DFT (PBEsol) run on skutterudite CeOs4P12 finished: average linear CTE at 300 K from full quasi-harmonic PBEsol calculations = 5.9 10⁻⁶/K, PBEsol percentage of the other modes' thermal expansion cancelled at 300 K by phonons that stiffen on expansion = 0.0 %
hybrid DFT (HSE06) run on KSc2F7 [Cmmm] finished: static dielectric constant = 9.2
DFT (r2SCAN) run on CsCl-type LaTl [Pm-3m] finished: ρ(300 K) = 55.5 micro-ohm cm
DFT (r2SCAN) run on tetragonal Ca3ScO3N [#123] finished: average volume per atom = 13.1 Å3/atom